Computed values

| Formula | Symmetry | Theory | Result |
|---|---|---|---|
| tetragonal Mg₂ZnMoN₄ | I4̄2m | r²SCAN | static dielectric constant 12 |
| monoclinic Ta₂O₅ (tantalum(V) oxide) | Cm | r²SCAN | mean onsite force constant of the tantalum atoms 526 N/m; mean onsite force constant of the oxygen atoms 258 N/m |